GGA-PBE run on PdNi₃GeSi₃ in Pm, No. 6 finished: electronic DOS in a window of about ±0.2 eV centered on the Fermi energy = 0.276 states/eV per atom
SevenNet-0 (machine-learned potential) run on LiAg₃ in I4/mmm, No. 139 finished: volume = 17.3 A^3/atom